Simulation summary

PbSi$_{5}$Ge$_{6}$ (Cm) by DFT (r2SCAN) => energy of formation 0.1 eV/atom
WPdSi (Pnma) by DFT (PBE) => energy of formation -0.2 eV/atom
NbMo$_{3}$C$_{2}$N$_{2}$ (P3m1) by DFT (PBEsol) => energy of formation -0.5 eV/atom
Ag5FBr4 (I4/mmm) by PBE+D3(BJ) (remark: doubtful: it includes the strain energy of another functional's geometry) => energy of formation -0.5 eV/atom
MoNbSeTe$_{3}$ (P3m1) by MACE-MPA-0 (machine-learned potential) (remark: doubtful: it includes the strain energy of another functional's geometry) => energy of formation -0.5 eV/atom
HfZrN$_{2}$ (Pmmn) by PET-OMat-S (machine-learned potential) => energy of formation -1.8 eV/atom
Cs$_{2}$SnGeI$_{6}$ (P4/m) by PBE+D3 (remark: doubtful: it includes the strain energy of another functional's geometry) => energy of formation -1.4 eV/atom
HfNb3Mo2C3 (P3m1) by PET-OMat-S (machine-learned potential) => energy of formation -0.4 eV/atom
LiPdGa$_{2}$ (Fm-3m) by DFT (PBE) => energy of formation -0.5 eV/atom
TaVCrC (P-3m1) by PET-OMat-S (machine-learned potential) => energy of formation -0.1 eV/atom
PbCdSe$_{2}$ (P4/mmm) by rVV10 => energy of formation -0.5 eV/atom
Cs$_{2}$Sn$_{2}$Cl$_{3}$Br$_{3}$ (P4mm) by PBE+D3 (remark: doubtful: it includes the strain energy of another functional's geometry) => energy of formation -1.5 eV/atom
CdI$_{2}$ (R-3m) by optB86b-vdW (remark: doubtful: it includes the strain energy of another functional's geometry) => energy of formation -0.9 eV/atom; vs lab value: CdI2 (CdI2 type, P-3m1): formation enthalpy = -48 kcal/mol (298 K)
Hf$_{2}$VCN$_{2}$ (P-3m1) by DFT (r2SCAN) (remark: doubtful) => energy of formation -1.4 eV/atom
orthorhombic NiGe (Pnma) by DFT (PBEsol) (remark: doubtful: it includes the strain energy of another functional's geometry) => energy of formation -0.4 eV/atom
NbTi$_{3}$O$_{8}$ (Pmm2) by LAK (remark: doubtful: it includes the strain energy of another functional's geometry) => energy of formation -3.2 eV/atom
MgGd$_{2}$Pt$_{9}$ (R3m) by PBE+U => energy of formation -0.8 eV/atom
Ga$_{4}$Al$_{3}$As$_{7}$ (Cm), Cm-ordered, unlike-pair fraction 52% by DFT (PBE) => energy of formation -0.4 eV/atom
BAlN$_{2}$ (P3m1) by MACE-MPA-0 (machine-learned potential) => energy of formation -1.0 eV/atom
LiCoInF$_{6}$ (P321) by PBE+U => energy of formation -2.8 eV/atom
ZrTiCrC (P-6m2) by DFT (PBEsol) => energy of formation -0.2 eV/atom
BiPd (R-3m) by MACE-MPA-0 (machine-learned potential) => energy of formation -0.2 eV/atom
Mg3CdS4 (Pm-3m) by PET-OMat-S (machine-learned potential) => energy of formation -1.2 eV/atom
WTa3Se2Te6 (P3m1) by DFT-LDA (remark: doubtful: it includes the strain energy of another functional's geometry) => energy of formation -0.3 eV/atom
Hf$_{9}$Re$_{4}$Co (P6$_{3}$/mmc) by DFT (PBE) => energy of formation -0.3 eV/atom
NbZrO4 (Pmn21) by DFT (r2SCAN) => energy of formation -3.2 eV/atom
LiMnVF$_{6}$ (P4$_{2}$nm) by DFT-LDA (remark: doubtful: it includes the strain energy of another functional's geometry) => energy of formation -2.8 eV/atom
Ti$_{3}$NiO$_{6}$ (R3) by DFT (PBE) => energy of formation -2.5 eV/atom
Tl$_{4}$GeSnF$_{12}$ (P-3m1) by DFT (PBE) (remark: doubtful: it includes the strain energy of another functional's geometry) => energy of formation -2.2 eV/atom
TiGe (Fm-3m) by PET-OMat-S (machine-learned potential) => energy of formation -0.5 eV/atom
SrNi$_{2}$Ta$_{2}$O$_{9}$ (Cmc2$_{1}$) by PBE+U => energy of formation -2.5 eV/atom
SnSiO$_{4}$ (Cmmm) by DFT-LDA => energy of formation -2.4 eV/atom